First-principles data

[r2SCAN+rVV10] C₁₃H₂₂B₂N₂Zn in P1̄, no. 2: elastic modulus c45 = -0.2 GPa, elastic modulus c46 = 0.1 GPa, elastic modulus c56 = 0.5 GPa
[r2SCAN meta-GGA] Nd₂(HPO₃)₃·H₂O in P2₁/c, no. 14: elastic modulus c46 = -0.5 GPa
[r2SCAN+rVV10] La₄SnBi₂Te in I4̄m2, no. 119: elastic modulus c11 = 133 GPa, elastic modulus c12 = 13.7 GPa, elastic modulus c13 = 13.9 GPa, elastic modulus c33 = 134 GPa, elastic modulus c44 = 18.7 GPa, elastic modulus c66 = 16.9 GPa
[r2SCAN meta-GGA] La₂RuAu₃Al₄ in P4̄m2, no. 115: elastic modulus c11 = 181 GPa, elastic modulus c12 = 71.9 GPa, elastic modulus c13 = 82.1 GPa, elastic modulus c33 = 152 GPa, elastic modulus c44 = 55.8 GPa, elastic modulus c66 = 51.1 GPa
[r2SCAN meta-GGA] Ti12GaAl3 in Pmmm: elastic modulus c44 = 57.1 GPa, elastic modulus c55 = 54.4 GPa, elastic modulus c66 = 56.4 GPa
[r2SCAN meta-GGA] Ca₂Ir₄GeSi₃ in P4̄m2, no. 115: elastic modulus c11 = 220 GPa, elastic modulus c12 = 143 GPa, elastic modulus c13 = 130 GPa, elastic modulus c33 = 220 GPa, elastic modulus c44 = 51.2 GPa, elastic modulus c66 = 76.0 GPa
[r2SCAN meta-GGA] CrCoIr2 in Cmcm: elastic modulus c44 = 79.9 GPa, elastic modulus c55 = 139 GPa, elastic modulus c66 = 149 GPa
[r2SCAN+rVV10] Cs2Cd3Te4 in Ibam: elastic modulus c11 = 32.4 GPa, elastic modulus c12 = 15.3 GPa, elastic modulus c13 = 12.8 GPa, elastic modulus c22 = 32.8 GPa, elastic modulus c23 = 15.0 GPa, elastic modulus c33 = 30.9 GPa
[r2SCAN meta-GGA] Ca4Cu3Ga in Pmm2: elastic modulus c11 = 47.2 GPa, elastic modulus c12 = 29.3 GPa, elastic modulus c13 = 33.5 GPa, elastic modulus c22 = 70.5 GPa, elastic modulus c23 = 30.3 GPa, elastic modulus c33 = 48.3 GPa
[r2SCAN+rVV10] MnZrSe₃ in P2₁/m, no. 11: elastic modulus c46 = -1.4 GPa
[r2SCAN meta-GGA] NbRu₆Ga₅ in Cmmm, no. 65: elastic modulus c11 = 377 GPa, elastic modulus c12 = 151 GPa, elastic modulus c13 = 169 GPa, elastic modulus c22 = 384 GPa, elastic modulus c23 = 170 GPa, elastic modulus c33 = 364 GPa
[r2SCAN+rVV10] Ba₄AsO in Cm, no. 8: elastic modulus c11 = 18.3 GPa, elastic modulus c12 = 11.7 GPa, elastic modulus c13 = 6.3 GPa, elastic modulus c22 = 31.6 GPa, elastic modulus c23 = 12.8 GPa, elastic modulus c33 = 21.1 GPa